With HSE06@PBE, we obtain for the (010) monoclinic ordered In0.25Ga0.5Al0.25P surface [Cm, monoclinic] (9.8 Å thick film) an ionisation energy of 5.86 eV.

Calculations on the (100) tetragonal PbSn4Se5 surface [I4/mmm, tetragonal] (8.6 Å thick film) with r2SCAN meta-GGA yield an ionisation energy of 4.74 eV.

With revPBE, we obtain for the (010) orthorhombic GaAl2Bi3 surface [Imm2, orthorhombic] (6.7 Å thick film) a work function Φ of 4.06 eV.

With DFT (PBE), we obtain for trigonal TaSiC2 [P3m1, trigonal] a density of electronic states g(E) within roughly 0.4 eV on either side of the Fermi level of 0.285 states/eV per atom.

With DFT (PBEsol), we obtain for the (110) cubic LiAg2Cd surface [Fm-3m, cubic] (9.1 Å thick film) an avg. NN distance rNN of 2.767 Å, a distance between the top and bottom atomic planes of the slab of 7.547 Å and a minimum interatomic distance of 2.756 Å.

Calculations on orthorhombic FeCoPdNi [Pmmm, orthorhombic] with PET-OMat-S (machine-learned potential) yield a B0 of 180 GPa.

With MACE-MPA-0 (machine-learned potential), we obtain for a neutral silicon vacancy (V_Si) (site 1 of 2) in monoclinic ordered Ge1.5Si1.5N4 [C2, monoclinic] (28-atom supercell, elemental reference states) an E_f of 9.29 eV.

Calculations on cubic W3Re [Pm-3n, cubic] with SevenNet-0 (machine-learned potential) yield a formation energy per atom of -0.11 eV per atom.

Calculations on Zn substituting for B in a sheet of BN (under +1.6% of biaxial strain in its plane, 1 in 16) with DFT (PBEsol) (remark: doubtful) yield a work function Φ of 5.71 eV.

With WC, we obtain for alpha-Ti a density of electronic states g(E) within roughly 0.4 eV on either side of the Fermi level of 1.248 states/eV per atom.

With DFT (PBE), we obtain for a sheet of Sn3Ge2S7Se3 a calculated E_gap of 0.56 eV.

Calculations on the (100) orthorhombic CuGaS2 surface [Pmn21, orthorhombic] (3.8 Å thick film) with DFT (PBE) yield a specific surface energy of 0.23 J m⁻².

With r2SCAN meta-GGA, we obtain for Lu2AlGaO6 [R3] (remark: doubtful: it includes the strain energy of another functional's geometry) a formation energy per atom of -3.21 eV per atom.

Calculations on the (001) monoclinic Ta6Mo surface [C2/m, monoclinic] (14.5 Å thick film) with r2SCAN meta-GGA yield a density of electronic states g(E) within roughly 0.2 eV on either side of the Fermi level of 1.000 states/eV per atom.

With DFT (PBE), we obtain for the (001) surface of BaAgO2 [Cmcm] (4.4 Å film) an avg. NN distance rNN of 2.189 Å, a distance between the top and bottom atomic planes of the slab of 2.635 Å and a minimum interatomic distance of 2.042 Å.

With GW (G0W0@PBE), we obtain for tetragonal ordered Sc0.5Al0.5N [P-4m2, tetragonal] a calculated E_gap of 3.04 eV.

With DFT (PBE), we obtain for phosphorus replacing arsenic (P_As) (site 1 of 2) in orthorhombic ordered Cu2Sb0.25As0.75 [Amm2, orthorhombic] (sublattice concentration 1/6) a cell length a of 3.851 Å, a length of lattice vector b of 7.744 Å, a length of lattice vector c of 11.99 Å, an average distance from the dopant site to its 9 nearest neighbors of 2.556 Å and a per-atom volume change ΔV/V0 of -0.864 %.

With r2SCAN meta-GGA, we obtain for a neutral copper vacancy (V_Cu) in monoclinic Cu2H [C2/m, monoclinic] (periodic cell with 36 atoms) a density of electronic states g(E) within roughly 0.4 eV on either side of the Fermi level of 0.157 states/eV per atom.

With DFT (PBEsol), we obtain for orthorhombic ScNbSiGe [Pmc21, orthorhombic] a formation energy per atom of -0.70 eV per atom.

With r2SCAN meta-GGA, we obtain for the (001) CrB-type CaSi surface (15.6 Å thick film) a work function Φ of 3.24 eV.

With PET-MAD-S 1.6 (machine-learned potential), we obtain for hexagonal NbW2CN2 [P-6m2, hexagonal] an average volume per atom of 10.5 Å³ per atom.

With DFT (PBEsol), we obtain for the (10-11) rhombohedral ordered Si0.5Sn0.5 surface [R-3m, rhombohedral] (H-terminated 10.7 Å slab) a slab thickness between the outermost non-H nuclei of 9.820 Å and a minimum pair distance r_min (H atoms omitted) of 2.367 Å.

Calculations on the (010) monoclinic NiCuAl surface [Cm, monoclinic] (5.5 Å thick film) with AM05 (remark: doubtful: it includes the strain energy of another functional's geometry) yield a specific surface energy of 2.12 J m⁻².

With WC, we obtain for the (11-20) trigonal MgCdZnTe3 surface [P3m1, trigonal] (9.1 Å thick film) an ionisation energy of 5.53 eV.